PBEsol gives the Hf-Pd-Zn compound HfPd₅Zn (space group P4/mmm, tetragonal) (lattice parameters set to NbPd₅Zn values) a density of states within about 0.2 eV of the Fermi level of 0.536 states/eV per atom.
WC predicts that IrPdZnGa (space group F-43m) has a density of states within about 0.2 eV of the Fermi level of 0.394 states/eV per atom and a mean Fermi velocity of 6.085 10⁵ m/s.
r2SCAN+rVV10+SOC gives Mg2Zr2Cd (space group I4/mmm) a density of states within about 0.2 eV of the Fermi level of 0.837 states/eV per atom.
r2SCAN-L gives the Sc-Ni-Zn compound Sc₃Ni₂Zn (space group P4/mmm, tetragonal) (under biaxial strain of +2.4% in the (100) plane, other dimensions fixed) a density of states within about 0.2 eV of the Fermi level of 0.712 states/eV per atom, an energy relative to the unstrained cell of 11.16 meV/atom and a mean in-plane stress, positive in tension of 4.802 GPa.
r2SCAN predicts that the niobium molybdenum nitride Nb₃Mo₃N₄ (space group P4mm, tetragonal) has a density of states within about 0.2 eV of the Fermi level of 0.359 states/eV per atom.
PBEsol gives the V-Mo-Au compound V₂MoAu (space group P4/mmm, tetragonal) (lattice parameters set to Ti₂MoAu values) a density of states within about 0.2 eV of the Fermi level of 1.209 states/eV per atom, a mean Fermi velocity of 2.497 10⁵ m/s, a Drude plasma energy (mean over directions) of 4.221 eV, a Drude plasma energy (in the basal plane) of 4.207 eV, a Drude plasma energy (along c) of 4.249 eV and a resistivity times mean free path, ρλ (mean over directions) of 8.527 10⁻¹⁶ Ω m².
WC gives CaPtPb2O6 (space group Cmmm) (+1.5% uniaxial strain along [100]) (remark: doubtful: the average over energy may be far from the value at the Fermi level itself, and can even change the other way) a density of states within about 0.2 eV of the Fermi level of 0.269 states/eV per atom.
MGGAC predicts that Ag₃AsSe₄ (space group P4̄3m, cubic) (remark: doubtful) has a density of states within about 0.2 eV of the Fermi level of 0.292 states/eV per atom.
PBEsol gives the Mg-Pd-Sn compound MgPd₂Sn (space group Fm3̄m, cubic) a density of states within about 0.2 eV of the Fermi level of 0.352 states/eV per atom and a mean Fermi velocity of 9.686 10⁵ m/s.
BEEF-vdW gives Y3Ru2In (space group P4/mmm) a density of states within about 0.2 eV of the Fermi level of 0.558 states/eV per atom, a shear modulus (Hill average) of 36.63 GPa, a Young's modulus (Hill average) of 95.64 GPa, an elastic constant C11 of 151.2 GPa, an elastic constant C12 of 53.54 GPa and an elastic constant C13 of 63.32 GPa.
r2SCAN+rVV10 predicts that the Ag-In compound Ag₃In (space group I4/mmm, tetragonal) has a density of states within about 0.2 eV of the Fermi level of 0.275 states/eV per atom, a mean Fermi velocity of 13.50 10⁵ m/s, a Drude plasma energy (mean over directions) of 8.807 eV, a Drude plasma energy (in the basal plane) of 8.789 eV, a Drude plasma energy (along c) of 8.842 eV and a resistivity times mean free path, ρλ (mean over directions) of 8.952 10⁻¹⁶ Ω m².
HSE06 gives the La-Ag-Mg-Ga compound LaAgMgGa₄ (space group P4/mmm, tetragonal) a density of states within about 0.2 eV of the Fermi level of 0.371 states/eV per atom, a shear modulus (Hill average) of 37.15 GPa, a Young's modulus (Hill average) of 92.72 GPa, an elastic constant C11 of 104.9 GPa, an elastic constant C12 of 25.21 GPa and an elastic constant C13 of 39.05 GPa.
r2SCAN+rVV10 gives ReS₃TeW (space group P3m1, trigonal) (strained +3.38% in shear between [0001] and [11̄00]) a density of states within about 0.2 eV of the Fermi level of 0.380 states/eV per atom, an energy relative to the unstrained cell of 0.886 meV/atom and a shear stress of 0.419 GPa.
vdW-DF-cx predicts that the La-Au-Cu-Ga compound LaAuCuGa (space group R3m, rhombohedral) (lattice parameters set to LaNiCuGa values) has a density of states within about 0.2 eV of the Fermi level of 0.659 states/eV per atom and a mean Fermi velocity of 4.144 10⁵ m/s.
LDA predicts that NiAsSe (space group Pmn21) has a density of states within about 0.2 eV of the Fermi level of 0.519 states/eV per atom.
WC gives the titanium molybdenum aluminum carbide TiMo₄AlC₂ (space group P6̄m2, hexagonal) a density of states within about 0.2 eV of the Fermi level of 0.634 states/eV per atom.
HSE06 gives the tantalum vanadium tungsten silicide TaVWSi₆ (space group Fmm2, orthorhombic) a density of states within about 0.2 eV of the Fermi level of 0.242 states/eV per atom.
PBEsol gives the Y-Ir-Cu compound Y₃Ir₂Cu (space group P4/mmm, tetragonal) (remark: doubtful) a density of states within about 0.2 eV of the Fermi level of 0.554 states/eV per atom.
HSE06 predicts that the titanium selenide Ti₄Se₅ (space group I4/m, tetragonal) has a density of states within about 0.2 eV of the Fermi level of 0.520 states/eV per atom.
PBEsol predicts that Ba2Au2SnSbGe4 (space group Amm2) has a density of states within about 0.2 eV of the Fermi level of 0.316 states/eV per atom.
LDA predicts that Sr4Ag (space group Pm-3m) (remark: doubtful) has a density of states within about 0.2 eV of the Fermi level of 0.810 states/eV per atom.
LDA gives the scandium cobalt carbide ScCoC₂ (space group Amm2, orthorhombic) a density of states within about 0.2 eV of the Fermi level of 0.384 states/eV per atom, a mean Fermi velocity of 2.775 10⁵ m/s, a shear modulus (Hill average) of 112.5 GPa, a Young's modulus (Hill average) of 286.8 GPa, a Poisson's ratio (Hill average) of 0.274 and a longitudinal speed of sound in a polycrystal of 8.217 km/s.
PBEsol+D3 gives Sn3PbSi2 (space group Imm2) (+3.6% biaxial strain in the (100) plane) a density of states within about 0.2 eV of the Fermi level of 0.171 states/eV per atom.
r2SCAN predicts that the Al-Sc-In compound AlSc₂In (space group Cmcm, orthorhombic) has a density of states within about 0.2 eV of the Fermi level of 0.506 states/eV per atom.
SCAN predicts that the W-Mo-Pt-Ni compound WMoPtNi (space group Pmmm, orthorhombic) has a density of states within about 0.2 eV of the Fermi level of 0.810 states/eV per atom and a mean Fermi velocity of 3.514 10⁵ m/s.
PBEsol gives Y2NS (space group P63/mmc) a density of states within about 0.2 eV of the Fermi level of 0.348 states/eV per atom, a shear modulus (Hill average) of 86.56 GPa, a Young's modulus (Hill average) of 212.3 GPa, an elastic constant C11 of 228.4 GPa, an elastic constant C12 of 72.78 GPa and an elastic constant C13 of 77.29 GPa.
LAK predicts that the magnesium rhodium nickel carbide MgRh₂NiC (space group P4/mmm, tetragonal) (-0.8% equibiaxial strain in (110)) has a density of states within about 0.2 eV of the Fermi level of 0.247 states/eV per atom.
AM05 predicts that the Ti-Ag compound TiAg₂ (space group Cmcm, orthorhombic) (remark: not the ground state) has a density of states within about 0.2 eV of the Fermi level of 0.580 states/eV per atom, a spin polarisation near the Fermi level of 14.66 % and a largest spin moment on one atom of 0.502 μB.
LDA gives the barium yttrium oxide BaY₂O₂ (space group I4/mmm, tetragonal) a density of states within about 0.2 eV of the Fermi level of 0.689 states/eV per atom.
PBEsol gives Al4Sb3Se (space group Pmm2) a density of states within about 0.2 eV of the Fermi level of 0.305 states/eV per atom.
SCAN+rVV10 gives luzonite AsCu₃S₄ a density of states within about 0.2 eV of the Fermi level of 0.089 states/eV per atom.
rev-vdW-DF2 gives the Au-Al compound AuAl (space group P6̄m2, hexagonal) a density of states within about 0.2 eV of the Fermi level of 0.292 states/eV per atom and a mean Fermi velocity of 11.32 10⁵ m/s.